Simulation summary

- the aqueous cleavage of the Nb-O bond of NbO(OH)2-ONbO(OH)2 (a cluster model of Nb2O5) by HF, 3 further explicit waters, etchant at 1 mol/L, a path on which the metal first binds the new group: B3LYP-D4/C-PCM (remark: this method missed its lab check; the metal has fewer neighbors than in many solids, so may react far more easily than its film; the metal may hold too few waters; ωB97M-V's barriers on metals are below measured ones; forms with a further bridge, which can be much lower, were left out) Gibbs energy rise at 25 °C (between the two points that set ωB97M-V's barrier) 31.5 kJ/mol
- Si2Cl6 adsorbed on Si-terminated C54-TiSi2(111) precovered with 3.3 (Cp) per nm², 1.82 nm² cell: rev-vdW-DF2 longest Cl-Si bond length within the adsorbate 2.06 Å, Si-Si bond length within the adsorbate 2.34 Å